First-principles data

r2SCAN+rVV10 gives BaIn2P2 [#194] (T/K = 300) a frequency below which heat is carried (50%) of 47 cm-1 and a frequency below which heat is carried (90%) of 106 cm-1.

r2SCAN+rVV10 gives Ge2SiAs3 [#12] (T/K = 600) a median speed (heat carriers along the best direction) of 2.0 km/s and a median lifetime (heat carriers along the best direction) of 19 ps.